Calculated properties

Formula; Case; Theory; Remark; Result
free-standing (110) slab of tetragonal (P42/nmc) Hf0.5Zr0.5O2 with 6 cation layers; indexed on a 3.6 × 3.6 × 5.2 Å cell, Hf and Zr in alternate planes, with 1 × (O replaced by 2 Cl) on each face per 26 Å² cell; HSE06 on r2SCAN+rVV10 geometries; "not checked against measurements; the film left that phase as it relaxed, and what it became depends on the search"; "surface excess energy per unit area, averaged over the top and bottom surfaces and referenced to the crystal and free HCl and H2O at 0 K 0.617 J/m2; relative energy ΔE with the bulk m-phase (P21/c) and isolated HCl and H2O at 0 K as reference states 293.1 meV per cation; vacuum-level difference ΔE_vac between the two sides (absolute value) 0.11 eV"
a free-standing (111) film of 10 cation layers cut from polar orthorhombic (Pca21) HfO2; polar axis c, bare; r2SCAN on r2SCAN+rVV10 geometries; "not checked against measurements; includes the effect of the field from its faces' net charge"; "slab energy in excess of the bulk crystal divided by the total area of both surfaces 1.682 J/m2; energy above the bulk monoclinic (P21/c) polymorph 297.5 meV per cation"